Calculated properties

With PBEsol, we obtain for tetragonal TiHfPb2O6 (P4/mmm) an energy of formation of -2.5 eV per atom.